DFT results

Calculations on Tl$_2$CrI$_6$O$_{18}$ (R$\bar{3}$) with PBE+U yield a formation energy of -1.0 eV per atom.